Computed values

According to rev-vdW-DF2, the reaction Al(EtCp)Cl2* → Al(EtCp)Cl* + Cl* on Al-terminated NiAl(100) (remark: this method missed its lab check) has an energy of the activated complex relative to the reactant in the gas phase of -2.99 eV. At the HSE level, diffusion of interstitial helium in hafnon (HfSiO4) (path: the lowest for long-range travel along one line, charge 0) (remark: not checked against measurements) shows a migration energy of 0.05 eV, a volume of migration, defined as +∂E_m/∂p of 0.3 Å3, a ∂E_m/∂ε_biax in the (001) plane, tensile strain positive of -10 meV/% and a strain derivative of the migration barrier for uniaxial stress along [100] (tensile strain positive) of -5 meV/%.